Simulation summary

According to DFT-r2SCAN, the LaIrSi3(1 0 0) surface (I4mm, No. 107) has a surface energy γ of 1.30 J/m².
At the DFT-r2SCAN level, the TlAgMgHgS4(1 0 0) surface (I-4, No. 82) shows a surface energy γ of 0.47 J/m².